Computed values

* TiTa₂O₃ (titanium tantalum oxide) (P4/mmm), gap: HSE06, wavelength: 310, period: 100, width: 30, height: 150: Meep, on r2SCAN+U wire grid polariser extinction ratio (ER) at 310 nm 20.4 dB, WGP transmittance T at λ = 310 nm 56 %